Calculated properties

When TiWSn6 in C2/m is calculated with DFT-r2SCAN, the net spin moment is 0.09 μB per atom.
When Co7GeSi in P3m1 is calculated with PW91, the net spin moment is 0.97 μB per atom.
We ran DFT-r2SCAN on CoSnF6 in Fm-3m and found that its net spin moment is 0.38 μB per atom.
When FePtPd in Imm2 is calculated with DFT-PBE, the net spin moment is 1.22 μB per atom.
When InFe3O6 in R3 is calculated with DFT-HSE06, the net spin moment is 0.50 μB per atom.
When K2SrNiN6O12 in Fm-3 (at 4.5 gigapascals) is calculated with B3LYP, the net spin moment is 0.09 μB per atom.
We ran DFT-r2SCAN on Ag5Cr2Ni5O12 in C2 and found that its net spin moment is 0.28 μB per atom.
When LiCrTiO4 in Imma (+0.8% biaxial strain in the (010) plane) is calculated with DFT-PBEsol, the net spin moment is 0.00 μB per atom.
When CrTaO4 in Pmn21 (magnetic moments reversed on every other (001) plane) is calculated with r²SCANh, the net spin moment is 0.00 μB per atom.
When FeNiP in Pm (+2% biaxial strain in the (010) plane, other dimensions held) is calculated with DFT-PBEsol, the net spin moment is 0.39 μB per atom.
When MgAgAs-type ErNiSb ((001) plane strained biaxially by -2.25%, remaining dimensions unchanged) is calculated with DFT-r2SCAN, the net spin moment is 1.00 μB per atom.
We ran DFT-PBEsol on Cr2GaAs in P21 (under +6.75% shear between [100] and [010]) and found that its net spin moment is 0.28 μB per atom.